Simulation summary

Task: estimate the DFT-r2SCAN result for cubic RhCoAl₂ in Fm-3m, #225.
Answer: density of states within about 0.4 eV of the Fermi level 0.372 states/eV per atom

Q: What does PET-OMat-S (machine-learned potential) give for cubic Ti₄Co₃IrP₄ in P-43m, #215?
A: The longitudinal speed of sound in a polycrystal is 6.738 km/s, the transverse speed of sound in a polycrystal is 3.694 km/s and the elastic Debye temperature is 506.2 K.

Q: What does DFT (LDA) give for trigonal In₃Al₃N₅Sb in P3m1, #156?
A: The density of states within about 0.4 eV of the Fermi level is 0.115 states/eV per atom.

Q: What does SevenNet-0 (machine-learned potential) give for BaEu4Y4 in I4/mmm?
A: The bulk modulus is 21 GPa.

Task: estimate the DD-RSH-CAM result for trigonal ZnHfF₆ in P-31c, #163.
Answer: calculated band gap 13.0 eV

Task: estimate the DFT-PBEsol result for tetragonal Mn₅ZnGa₄ in P4/mmm, #123 (biaxially strained by +0.8% in the (001) plane).
Answer: lattice constant a 2.699 Å, lattice constant c 17.58 Å, density 8.024 g/cm³, mean distance to the nearest neighbour 2.592 Å, shortest distance from Zn to its first shell of neighbours 2.599 Å and longest distance from Zn to its first shell of neighbours 2.699 Å

Task: estimate the DFT-PBEsol result for rhombohedral V₃Te₄ in R-3, #148.
Answer: formation energy -0.3 eV per atom

Task: estimate the DFT-PBEsol result for orthorhombic Hf₂FeSi in Cmcm, #63.
Answer: density of states within about 0.2 eV of the Fermi level 0.486 states/eV per atom, spin polarisation near the Fermi level 9.54 % and largest spin moment on one atom 0.532 μB